{"compound": "Mo6PtNi", "space_group": "P4/mmm, #123", "system": "neutral V_Ni center, simulation box of 32 atoms", "method": "vdW-DF3-opt1", "density of electronic states g(E) within roughly 0.4 eV on either side of the Fermi level [states/eV per atom]": 0.916}
{"compound": "UAsS", "space_group": "P4/nmm", "system": "(100) surface, 9.5 Å film", "method": "HISS", "remark": "doubtful: this k-mesh is coarse for a metal", "work function [eV]": 3.54}
{"compound": "Ni7Sn", "space_group": "P-6m2", "system": "neutral Ni vacancy (site 3 of 3), 24-atom cell, Ni-rich", "method": "HSE06", "remark": "doubtful: it includes the strain energy of another functional's geometry", "defect formation enthalpy ΔHf [eV]": 0.65}
{"compound": "Fe5Pt6Ni", "space_group": "Cmmm, #65", "system": "neutral Fe_Pt center (next to 6 Fe, 2 Ni and 4 Pt), simulation box of 36 atoms", "method": "optB88-vdW", "density of electronic states g(E) within roughly 0.4 eV on either side of the Fermi level [states/eV per atom]": 0.869, "electron spin polarization in an energy window around EF [%]": -49.99, "net spin magnetisation per cell [Bohr magnetons]": 56.56, "largest local magnetic moment (spin contribution) [Bohr magnetons]": 3.052}
{"compound": "CoC4N2H4Cl2", "space_group": "Cmmm, #65", "system": "ultrathin sheet, 1 ML", "method": "HISS", "magnetic moment [Bohr magnetons per atom]": 0.23}
{"compound": "La3Ni3Ge2", "system": "(001) film, about 8 Å thick (on the ordered crystal's own axes)", "method": "HSE06", "theoretical VBM–CBM gap [eV]": 0.00}
{"compound": "(100) ordered ZnS0.25Te0.75 surface", "space_group": "I-42m, #121", "system": "8.8 Å slab", "method": "HSE06", "theoretical direct band gap [eV]": 1.502}
{"compound": "NaFeO6I", "space_group": "P312, #149", "method": "PET-OMat-S (machine-learned potential)", "remark": "without LO-TO splitting", "top zone-centre optical mode [cm^-1]": 656}
{"compound": "Co2Pd3", "space_group": "R-3m", "system": "neutral Pd vacancy (next to 3 Co and 9 Pd), 35-atom cell", "method": "r²SCAN", "net spin magnetisation per cell [Bohr magnetons]": 33.77, "largest local magnetic moment (spin contribution) [Bohr magnetons]": 2.179}
{"compound": "FeCoSn4", "space_group": "I422", "system": "(100) surface, 12.6 Å film", "method": "HSE06", "theoretical VBM–CBM gap [eV]": 0.00}
{"compound": "CsCl-type RhIn", "space_group": "Pm-3m", "system": "Bi substituting for In, 1 in 16", "method": "PET-OMat-S (machine-learned potential)", "substitution energy [eV]": 1.62}
{"compound": "Nb3WSi2C6", "space_group": "P3m1, #156", "system": "Mo_Nb center (site 1 of 3), 1 in every 9 substituted", "method": "MACE-MPA-0 (machine-learned potential)", "substitution energy [eV]": 0.62}
{"compound": "(110) BaCuAs surface", "space_group": "I41md, #109", "system": "6.2 Å slab", "method": "HSE06", "ionisation energy [eV]": 3.48}
{"compound": "alpha-cristobalite BeF2", "space_group": "P41212", "method": "GW (G₀W₀@r2SCAN)", "theoretical VBM–CBM gap [eV]": 12.94}
{"compound": "ordered In0.75Ga0.25Se", "space_group": "Cm, #8", "method": "HSE06+D3(BJ)", "theoretical direct band gap [eV]": 1.246}
{"compound": "RbAu2PSe4", "space_group": "I222", "system": "(100) surface, 12.8 Å film", "method": "r²SCAN", "ionisation energy [eV]": 4.96}